{"compound": "zeta-niobium pentoxide", "system": "vanadium replacing Nb", "method": "DD-RSH-CAM", "remark": "this charge state isn't settled", "d_min(V–O), q = 0 [Å]": 1.59, "displacement of V from the lattice site in charge state 0 [Å]": 0.03, "d_min(V–O), q = -1 [Å]": 1.63, "displacement of V from the lattice site in charge state -1 [Å]": 0.10, "d_min(V–O), q = -2 [Å]": 1.92, "displacement of V from the lattice site in charge state -2 [Å]": 0.17}